We ran rev-vdW-DF2 on gaseous CuC15H28N3, the monomer of Cu2(C15H28N3)2 (C15H28N3 has SMILES CN(C)C(=NC1CCCCC1)[N-]C1CCCCC1) (from the crystal with space group P-1, 2 formula units per primitive cell) and found that its magnitude of the molecular dipole is 1.28 D.